{"compound": "BiSbO3", "space_group": "P21/c", "method": "r²SCAN+rVV10", "cell volume per atom [A^3/atom]": 16.1}